We ran r2SCAN meta-GGA on NdCrOSe2 (C2/m) and found that its elastic modulus c46 is 0.5 GPa.
We ran r2SCAN+rVV10 on NbAsO₄ (P-1) and found that its elastic modulus c45 is -0.9 GPa, its elastic modulus c46 is -9.6 GPa and its elastic modulus c56 is 4.8 GPa.
We ran r2SCAN meta-GGA on Sc₂WRu₅B₂ (P4/mbm) and found that its elastic modulus c11 is 399 GPa, its elastic modulus c12 is 196 GPa, its elastic modulus c13 is 159 GPa, its elastic modulus c33 is 465 GPa, its elastic modulus c44 is 123 GPa and its elastic modulus c66 is 127 GPa.
When ZrCrB₂ (Amm2) is calculated with r2SCAN meta-GGA, the elastic modulus c44 is 161 GPa, the elastic modulus c55 is 161 GPa and the elastic modulus c66 is 192 GPa.
When Tm₂OS₂ (P2₁/c) is calculated with r2SCAN meta-GGA, the elastic modulus c11 is 163 GPa, the elastic modulus c12 is 72.2 GPa, the elastic modulus c13 is 61.2 GPa, the elastic modulus c22 is 177 GPa, the elastic modulus c23 is 89.4 GPa and the elastic modulus c33 is 164 GPa.
We ran r2SCAN meta-GGA on Gd6MoO12 (R-3) and found that its elastic modulus c15 is 4.3 GPa.
We ran r2SCAN+U+rVV10 on CoOF3 (C2/m) and found that its elastic modulus c44 is 2.2 GPa, its elastic modulus c55 is 7.0 GPa, its elastic modulus c66 is 31.4 GPa, its elastic modulus c15 is -4.1 GPa, its elastic modulus c25 is 0.4 GPa and its elastic modulus c35 is 0.0 GPa.
We ran r2SCAN meta-GGA on Sr2Ag4Ga3Al (P-4m2) and found that its elastic modulus c11 is 95.1 GPa, its elastic modulus c12 is 31.2 GPa, its elastic modulus c13 is 54.9 GPa, its elastic modulus c33 is 91.5 GPa, its elastic modulus c44 is 29.9 GPa and its elastic modulus c66 is 19.9 GPa.
When E-type gadolinium pyrosilicate (Pnma) is calculated with r2SCAN meta-GGA, the elastic modulus c44 is 99.0 GPa, the elastic modulus c55 is 63.2 GPa and the elastic modulus c66 is 65.9 GPa.
When Zr3PdPt2Zn2In (Amm2) is calculated with r2SCAN meta-GGA, the elastic modulus c44 is 50.3 GPa, the elastic modulus c55 is 69.0 GPa and the elastic modulus c66 is 77.6 GPa.
We ran r2SCAN meta-GGA on Y₂Ni₃RuGa₄ (P-4m2) and found that its elastic modulus c11 is 184 GPa, its elastic modulus c12 is 80.3 GPa, its elastic modulus c13 is 110 GPa, its elastic modulus c33 is 165 GPa, its elastic modulus c44 is 43.0 GPa and its elastic modulus c66 is 45.3 GPa.
When CsPuP₂S₇ (P2₁/c) is calculated with r2SCAN+rVV10, the elastic modulus c46 is 1.7 GPa.
When V₅Mo₂Al₂ (P-1) is calculated with r2SCAN meta-GGA, the elastic modulus c11 is 282 GPa, the elastic modulus c12 is 130 GPa, the elastic modulus c13 is 92.1 GPa, the elastic modulus c22 is 275 GPa, the elastic modulus c23 is 131 GPa and the elastic modulus c33 is 231 GPa.
When Ca₄MgAl₃ (Pbcm) is calculated with r2SCAN meta-GGA, the elastic modulus c11 is 75.2 GPa, the elastic modulus c12 is 26.7 GPa, the elastic modulus c13 is 14.6 GPa, the elastic modulus c22 is 72.5 GPa, the elastic modulus c23 is 18.6 GPa and the elastic modulus c33 is 69.8 GPa.
When La₅PtIn₂ (Pbam) is calculated with r2SCAN meta-GGA, the elastic modulus c44 is 26.3 GPa, the elastic modulus c55 is 25.1 GPa and the elastic modulus c66 is 14.8 GPa.
When BOS (P1) is calculated with r2SCAN+rVV10, the elastic modulus c11 is 384 GPa, the elastic modulus c12 is 16.6 GPa, the elastic modulus c13 is 11.1 GPa, the elastic modulus c22 is 15.6 GPa, the elastic modulus c23 is 16.0 GPa and the elastic modulus c33 is 22.5 GPa.
We ran r2SCAN+rVV10 on H₄N₂SO₂ (Fdd2) and found that its elastic modulus c44 is 12.5 GPa, its elastic modulus c55 is 11.9 GPa and its elastic modulus c66 is 15.7 GPa.
We ran r2SCAN meta-GGA on ScMo₂O₇F (P2/c) and found that its elastic modulus c46 is -0.6 GPa.
We ran r2SCAN meta-GGA on Ga7Al3 (P-1) and found that its elastic modulus c45 is -1.0 GPa, its elastic modulus c46 is 0.9 GPa and its elastic modulus c56 is 8.4 GPa.
We ran r2SCAN meta-GGA on Ba7Zr(BO3)6 (R-3) and found that its elastic modulus c15 is 1.5 GPa.
When C₁₃H₁₂ClNO₂ (P-1) is calculated with r2SCAN+rVV10, the elastic modulus c11 is 20.1 GPa, the elastic modulus c12 is 9.0 GPa, the elastic modulus c13 is 7.1 GPa, the elastic modulus c22 is 17.1 GPa, the elastic modulus c23 is 5.0 GPa and the elastic modulus c33 is 27.3 GPa.
We ran r2SCAN+rVV10 on C₆H₆OS₄ (Cc) and found that its elastic modulus c46 is 2.2 GPa.
We ran r2SCAN meta-GGA on LaYPdAu (Amm2) and found that its elastic modulus c44 is 18.6 GPa, its elastic modulus c55 is 31.1 GPa and its elastic modulus c66 is 29.1 GPa.
When wolframite-type manganese molybdate is calculated with r2SCAN+U, the elastic modulus c11 is 198 GPa, the elastic modulus c12 is 85.9 GPa, the elastic modulus c13 is 104 GPa, the elastic modulus c22 is 170 GPa, the elastic modulus c23 is 88.9 GPa and the elastic modulus c33 is 259 GPa.